Computed values

Within r2SCAN meta-GGA, Ca2Pt4InSb3 (P-4m2) is found to have a R(450 nm) of 34 %, a R(550 nm) of 50 %, a R(633 nm) of 54 % and a R(650 nm) of 56 %.
Within r2SCAN meta-GGA, TaNb4Cu4Si4 (I4/m) is found to have a formation energy of -0.55 eV atom⁻¹.
Within r2SCAN meta-GGA, Ag2Au (Immm) is found to have a shear modulus of elasticity of 29.8 GPa, a Young's modulus E of 82.6 GPa, a Poisson's coefficient ν of 0.38, a theoretical density of 13.2 g/cc, a bulk modulus B of 119 GPa and a universal elastic anisotropy (A_U) of 1.2.
Pt3Ge4 (R-3m, No. 166) was studied in r2SCAN meta-GGA, where its number of electrons in occupied 5d states per Pt atom equals 8.9, its Pt 5d-band center vs. E_F (occupied states) equals -4.19 eV, its number of electrons in occupied 4s states per Ge atom equals 1.5, its Ge 4s-band center vs. E_F (occupied states) equals -8.83 eV, its number of electrons in occupied 4p states per Ge atom equals 2.6 and its Ge 4p-band center vs. E_F (occupied states) equals -4.25 eV.
Ti6FeNi5 (P2/m, No. 10) was studied in r2SCAN meta-GGA, where its main component V_zz of the EFG tensor at Fe equals -1.76 ×10²¹ V/m² and its EFG asymmetry parameter η at the Fe site equals 0.59.
Ba2CuO2I (P2_1/m, No. 11) was studied in r2SCAN + spin-orbit coupling, where its spin-splitting energy ΔE (VB) equals 0.00 meV, its valence-band spin-splitting constant equals 0.00 eV Å, its conduction-band spin splitting equals 0.00 meV and its spin-splitting parameter α of the conduction band equals 0.00 eV Å.
Within r2SCAN meta-GGA, Ti8Nb6Al (R-3, No. 148) is found to have a formation energy of 0.00 eV atom⁻¹.
KLi6IrO6 (R-3m, No. 166) was studied in r2SCAN meta-GGA, where its CBM effective mass equals 18.00 m₀.
Within r2SCAN+U, double perovskite La2NiRuO6 is found to have a single-crystal elastic constant C11 of 267 GPa, a single-crystal elastic constant C12 of 145 GPa, a single-crystal elastic constant C13 of 139 GPa, a single-crystal elastic constant C22 of 185 GPa, a single-crystal elastic constant C23 of 134 GPa and a single-crystal elastic constant C33 of 249 GPa.
Y3TiO5(OH)3 (P2_1/m, No. 11) was studied in r2SCAN meta-GGA, where its main component V_zz of the EFG tensor at Ti equals 2.87 ×10²¹ V/m², its EFG asymmetry parameter η at the Ti site equals 0.50, its magnitude of e²qQ/h at the Ti site equals 17.2 MHz and its highest ν_NQR(Ti) equals 3.58 MHz.
Within r2SCAN+rVV10 shifted to the HSE06 gap, FrCl5 (C2/m, No. 12) is found to have a refractive index n along [010] at λ = 589 nm of 1.61, a n at 589 nm along the indicatrix axis 15° from the crystallographic c axis of 2.15 and a RI at 589 nm (vibration direction 51° from a) of 2.58.
Within r2SCAN shifted to the HSE06 gap, Er5Ru2O12 (C2/m, No. 12) is found to have a c-axis refractive index at 589 nm of 2.19, a refractive index along a* (λ = 589 nm) of 2.45 and a refractive index n along [010] at λ = 589 nm of 2.75.
Within r2SCAN meta-GGA, CaAcOsO6 (P312, No. 149) is found to have a ρλ figure of merit along the worst transport axis of 70.5 ×10⁻¹⁶ Ω m² and a current spin polarization of 100 %.
Within HSE06 hybrid DFT, CeS2Cl2 (C2/m, No. 12) is found to have a calculated band-gap energy of 1.58 eV.
TlYbS2 (R-3m, No. 166) was studied in r2SCAN meta-GGA, where its number of electrons in occupied 6s states per Tl atom equals 1.8, its band center ε_6s − E_VBM of occupied Tl states equals -3.90 eV, its number of electrons in occupied 6p states per Tl atom equals 0.9, its number of electrons in occupied 5d states per Yb atom equals 1.9, its number of electrons in occupied 4f states per Yb atom equals 13.3 and its band center ε_4f − E_VBM of occupied Yb states equals -1.51 eV.
Within r2SCAN meta-GGA, ordered Hf0.5Ti0.5Ir3 (P4/mmm, No. 123) is found to have an average Hf Bader charge of 1.89 e, an average Ti Bader charge of 1.64 e and an average Ir Bader charge of -0.59 e.
Within r2SCAN+rVV10, CsAgThS3 (Cmcm, No. 63) is found to have an energy spacing of the two uppermost valence bands of 0.00 eV.
Bi3ScO7 (C222_1, No. 20) was studied in r2SCAN meta-GGA, where its theoretical density equals 8.35 g/cc.
UPdSb (P6_3/mmc, No. 194) was studied in r2SCAN meta-GGA, where its theoretical density equals 10.9 g/cc.
Within r2SCAN meta-GGA, Ac2HfP2N6 (R-3m, No. 166) is found to have a number of electrons in occupied 3p states per P atom of 1.6, a band center ε_3p − E_VBM of occupied P states of -5.79 eV, a number of electrons in occupied 2p states per N atom of 4.2 and a band center ε_2p − E_VBM of occupied N states of -3.22 eV.
La3YPt4 (P-1, No. 2) was studied in r2SCAN meta-GGA, where its mean atomic volume equals 24.5 Å3/atom.
Within r2SCAN meta-GGA, Ca2IrZn3Ge4 (P-4m2, No. 115) is found to have a ρλ figure of merit along the worst transport axis of 25.2 ×10⁻¹⁶ Ω m².
The 193Ir Mössbauer resonance in Rb3NaIr2O9 (P6_3/mmc, No. 194) was studied in r2SCAN meta-GGA, where its isomer shift (IS) at the Ir site relative to Ir metal equals 1.69 mm/s.
Mg4In7Bi (C2/m, No. 12) was studied in r2SCAN meta-GGA, where its ρλ figure of merit along the worst transport axis equals 17.6 ×10⁻¹⁶ Ω m².